First-principles data

With MACE-MPA-0 (machine-learned potential), we obtain for GaAlO3 in Pm-3m (remark: without LO-TO splitting) an ω_max(Γ) of 753 cm-1. Calculations on MgFeO2 in R-3m with LDA+U yield a largest single-site spin moment (m_max) of 3.587 Bohr magnetons. With r2SCAN meta-GGA, we obtain for Hf2TaNbN4 in P-6m2 a formation energy from the elements of -1.60 eV atom⁻¹. With DFT (PBE), we obtain for Na2BiSbO6 in R3 (-1% (0001) biaxial strain) a strain perpendicular to the (0001) plane of 0.580 %. Calculations on InGaN2 in P3m1 with DFT-LDA yield an atomic volume of 13.2 Å3/atom. With SevenNet-0+D3(BJ) (machine-learned potential), we obtain for CuAu-ordered GaAlN2 in P-4m2 a relative energy vs. the Cm polymorph of 5.77 meV per atom. Calculations on Ag2GaAlO4 in P-3m1 with DFT (PBEsol) yield a formation energy from the elements of -1.65 eV atom⁻¹. Calculations on CsAlSeTe in Fmmm with PET-OMAD-S (machine-learned potential) yield an atomic volume of 32.7 Å3/atom.